Simulation summary

Al(hfac)(CH3) adsorbed on Rh(100), hfac: hexafluoroacetylacetonate | RPBE//rev-vdW-DF2 (remark: the same calculation in rev-vdW-DF2 missed its lab check) | formation energy referenced to solid Al and gas-phase CH$_4$, H$_2$O, HF and H$_2$ 9.56 eV